{"compound": "thallium cadmium triiodide", "space_group": "Cmcm", "method": "r2SCAN+rVV10", "volume [Å3/atom]": 36.0}